DFT results

r2SCAN+rVV10 gives the (1 1 -2) facet of C<sub>6</sub>N<sub>4</sub> in #14 an E<sub>surf</sub> of 0.2 J/m^2. r2SCAN+rVV10 gives the (1 3 1) facet of strontium lanthanum oxide Sr<sub>2</sub>La<sub>2</sub>O<sub>5</sub> in #63 an E<sub>surf</sub> of 0.9 J/m^2. r2SCAN+rVV10 predicts that the (10-10) facet of lanthanum gallium tin oxide La<sub>3</sub>Ga<sub>5</sub>SnO<sub>14</sub> in #150 (remark: from the mean of two faces 0.9 eV apart; about 1.0 eV less on a face of like energy; a learned potential puts a cut that couldn't be used 0.20 J/m² lower) has an electron affinity (semilocal DFT) of 3.44 eV and an ionization potential (semilocal DFT) of 7.54 eV. r2SCAN meta-GGA gives the nickel telluride Ni<sub>3</sub>Te<sub>2</sub> in #11 a ρ<sub>calc</sub> of 8.27 g cm⁻³, an energy relative to the most stable decomposition products of 13 meV/atom, a cohesive energy per atom of 3.85 eV per atom and a density of states at the Fermi energy of 0.74 per eV per atom. HSEsol gives Mg<sub>3</sub>SeS<sub>2</sub> in #164 a calculated minimum vertical gap between the valence and conduction bands of 3.91 eV, a calculated fundamental gap including spin–orbit effects of 2.78 eV, a ρ<sub>calc</sub> of 3.30 g cm⁻³ and an energy relative to the most stable decomposition products of 11 meV/atom. r2SCAN+U predicts that the (0001) facet of barium tantalum vanadium oxide BaTa<sub>2</sub>V<sub>2</sub>O<sub>11</sub> in #166 has an E<sub>surf</sub> of 0.5 J/m^2. HSE06 hybrid DFT gives the silver vanadium oxide Ag<sub>3</sub>VO<sub>4</sub> in #121 a calculated minimum vertical gap between the valence and conduction bands of 2.35 eV and a calculated fundamental gap including spin–orbit effects of 1.98 eV. an optimally tuned hybrid (PBE-based, with a spin-orbit correction) gives the barium bismuth indium sulfide Ba<sub>2</sub>BiInS<sub>5</sub> in #36 a calculated direct–fundamental bandgap difference (optimally tuned hybrid functional) of 0.42 eV.